Calculations on BaSrIrBiO6 in P1, triclinic with DFT-PBEsol yield a volume of 14.6 Å³ per atom.
Calculations on the point defect Sr_K in cubic K2LiAlH6 (1 out of 8) with DFT (LDA) (remark: doubtful: it includes the strain energy of another functional's geometry) yield a substitution energy of 0.03 eV.